First-principles data

β-Ga2O3 (C2/m) by GLLB-SC → calculated excess of the least direct gap over the band gap in GLLB-SC 0.00 eV
K16Na16SnO3(TeO3)15 (P3) by GLLB-SC → calculated excess of the least direct gap over the band gap in GLLB-SC 0.00 eV
Ag2CdSiS4 (Pmn21, no. 31) by GLLB-SC → calculated excess of the least direct gap over the band gap in GLLB-SC 0.00 eV
MgBeSi2P4 (I-4) by GLLB-SC → calculated excess of the least direct gap over the band gap in GLLB-SC 0.00 eV
Zn5Al2S8 (I-4m2, no. 119) by GLLB-SC → calculated excess of the least direct gap over the band gap in GLLB-SC 0.00 eV
SbBr3 (Pnma) by GLLB-SC → calculated excess of the least direct gap over the band gap in GLLB-SC 0.10 eV
NaCd2InTe4 (I-42m, no. 121) by GLLB-SC → calculated excess of the least direct gap over the band gap in GLLB-SC 0.00 eV
Ba2SrTeO6 (R-3, no. 148) by GLLB-SC → calculated excess of the least direct gap over the band gap in GLLB-SC 0.10 eV
KBiTe2 (R-3m) by GLLB-SC → calculated excess of the least direct gap over the band gap in GLLB-SC 0.22 eV
Mg3TeO6 (R-3, no. 148) by GLLB-SC → calculated excess of the least direct gap over the band gap in GLLB-SC 0.19 eV
Ga2GeO5 (Pnnm) by GLLB-SC → calculated excess of the least direct gap over the band gap in GLLB-SC 0.00 eV
Sc2In4O9 (P-3c1) by GLLB-SC → calculated excess of the least direct gap over the band gap in GLLB-SC 0.10 eV
Ba3Si4P6 (P21/m, no. 11) by GLLB-SC → calculated excess of the least direct gap over the band gap in GLLB-SC 0.00 eV
Ca2CdTeO6 (P21/c, no. 14) by GLLB-SC → calculated excess of the least direct gap over the band gap in GLLB-SC 0.00 eV